{"formula": "aluminum arsenide", "case": "Ni at the Al position", "xc": "HSE", "distance from the Ni atom to its nearest neighbour, As (charge 0) [Å]": 2.39, "displacement of the Ni atom from the lattice site (charge 0) [Å]": 0.07, "distance from the Ni atom to its nearest neighbour, As (charge -1) [Å]": 2.40, "displacement of the Ni atom from the lattice site (charge -1) [Å]": 0.12, "distance from the Ni atom to its nearest neighbour, As (charge -2) [Å]": 2.36, "displacement of the Ni atom from the lattice site (charge -2) [Å]": 0.04}
{"formula": "gallium(III) arsenide", "case": "Ni at the Ga position", "xc": "r²SCAN", "distance from the Ni atom to its nearest neighbour, As (charge -1) [Å]": 2.33, "displacement of the Ni atom from the lattice site (charge -1) [Å]": 0.08, "distance from the Ni atom to its nearest neighbour, As (charge -2) [Å]": 2.29, "displacement of the Ni atom from the lattice site (charge -2) [Å]": 0.02}